formula, system, theory, remark, result
hydroxylated (001) surface of anatase TiO₂ with 4.7 terminal OH groups per nm², "surface Ti atom (bonded to 6 O; 1.5 Å below the adsorbate-free surface's top heavy atom) beside the adsorbed product of the step O-H* + TiCl4 → O-TiCl3* + HCl, at a coverage of 0.78/nm²", r2SCAN ΔSCF on r2SCAN+rVV10 geometries, "its lab check passed, but had no case like this; the real surface's full reconstruction is left out; the product may have lower forms; less sure for a transition metal in a compound", "Ti 2p3/2 CLS in the initial-state approximation, relative to the substrate peak -0.21 eV"
isolated neutral Rb–Os atom pair, "lowest potential curve found, separated-atom asymptote set to zero", scalar-relativistic CCSD(T), "not checked against measurements; lacks spin-orbit coupling, which matters here; less sure, as one determinant describes the pair poorly", pair potential V(r) at r = 2 Å 2.550 eV
Ga-doped rutile TiO₂ with 2 Ga replacing Ti and 1 O vacancy per 8 formula units, "(110) layer lattice-matched by strain to MoO₂, lowest in energy of the arrangements tried, space group P1, parent rutile cell axes with a ≤ b, single domain under constant strain at 0 K", LDA, "the same calculation in r2SCAN+rVV10 missed its lab check; for one orientation of the dopants; the cell is polar, so this may be a frozen ferroelectric's response; undoped rutile TiO2 comes out much too soft", out-of-plane differential permittivity averaged over fields from −1 to +1 MV/cm 35.2; through-thickness polarization induced by a 1 MV/cm field (polarity with the weaker response) 2.97 μC/cm2; stored energy density at an out-of-plane field of 1 MV/cm in the stiffer direction 1.46 J/cm³
amorphous InGaZnO4, "In atom (with a share of the trapped electrons; neighbours O at 2.19, 2.23, 2.35 and 2.36 Å; nearest metal Zn at 2.69 Å; 3.23 Å from the defect) at interstitial H (charge -1; as a hydroxyl; nearest metals Ga at 2.5 Å, In at 2.6 Å, Zn at 2.8 Å, Zn at 2.9 Å and In at 3.1 Å)", r2SCAN ΔSCF, "not checked against measurements; a learned potential made the glass; it may ionize in a larger cell; metals trap two of the electrons, and in HSE06 such forms are almost never as stable as charge +1; without the cell's charged background, about 0.2 eV higher per unit of positive charge", "E_B(In 3d) − ⟨E_B(In 3d, defect-free film)⟩ -0.54 eV"